crystal, space group, system, functional, remark, result, measured
montroydite (HgO), Pnma, -, MACE-MPA-0 (machine-learned potential), doubtful: it includes the strain energy of another functional's geometry, heat of formation -0.4 eV atom⁻¹, "formation enthalpy = -90.83 kJ/mol (montroydite (red, orthorhombic), 298.15 K)"
orthorhombic Cu4MnHgGe2Te8, Amm2, -, DFT-r2SCAN, -, average nearest-neighbor distance around Mn (CN = 4) 2.752 angstrom, -
ZrSnS4, Pmc21, -, rVV10, -, lowest q = 0 optical phonon frequency ν_opt (minus sign if imaginary) 22.56 cm⁻¹, -
rhombohedral KNa2Cu3P2, R-3m, "Zn-for-Cu substitution (ZnCu), 1 in 12", DFT-HSE06, -, computed largest E_g near the Fermi energy 1.144 eV; computed occupied-unoccupied gap 0.000 eV, -
tetragonal Ta2VO6, P42/mnm, "Ru-for-vanadium substitution (Ru_V), 1 in 4", r²SCAN+rVV10, not the ground state, total magnetic moment per cell 9 Bohr magnetons; maximum atom-resolved spin moment 2.193 Bohr magnetons, -
monoclinic Mg2Cd3S3Te2, Cm, "neutral missing S atom (VS) (site 1 of 3), 30-atom cell, from the pure elements", vdW-DF3-opt2, doubtful: it includes the strain energy of another functional's geometry, formation energy E_f 4.4 eV, -
tetragonal Fe4CoPt3, I4/mmm, "(100) slab, 5.6 Å film", DFT-HSE06, "doubtful: the cells may be in different spin or electronic states, so their differences needn't come from the stated change", magnetic moment 2.1 Bohr magnetons per atom, -
monoclinic CoCu2Al4, C2/m, "(100) slab, 12.5 Å film", HISS, -, density of states within about 0.2 eV of the Fermi energy 0.323 states/eV per atom, -
orthorhombic Cd3Zn2S3Se2, Imm2, "(100) slab, 4.0 Å film", DFT-PBEsol, -, surface energy σ 0.3 J m⁻², -
orthorhombic Mg2Au, Pnma, -, r²SCAN+D4, -, density of states within about 0.4 eV of the Fermi energy 0.315 states/eV per atom, -
SeS, P212121, "As substituting for S (site 2 of 2), 1 in 16", vdW-DF-C09, -, total magnetic moment per cell 0.994 Bohr magnetons; maximum atom-resolved spin moment 0.385 Bohr magnetons, -
monoclinic Sc6As2S, C2/m, "(110) slab, 3.5 Å film", DFT (LDA), -, density of states within about 0.2 eV of the Fermi energy 1.603 states/eV per atom, -
La2Ni2GeSi, P4mm, -, optB88-vdW, -, density of states within about 0.4 eV of the Fermi energy 0.806 states/eV per atom, -
orthorhombic ordered Sn0.625Ge0.375O, Pmm2, -, TM, doubtful: the gap is so narrow that the bands may be inverted, harmonic mean of the directional hole effective masses 1.046 m_0, -
trigonal TiWCN, P3, "neutral missing Ti atom (VTi) (site 1 of 3), 36-atom cell", r²SCAN+D3(BJ)-ATM+SOC, -, density of states within about 0.4 eV of the Fermi energy 0.339 states/eV per atom, -
tetragonal perovskite barium titanate, -, "Y-for-Ba substitution (YBa), 1 in 8", DFT-HSE06, doubtful: it includes the strain energy of another functional's geometry, substitutional energy -0.1 eV, -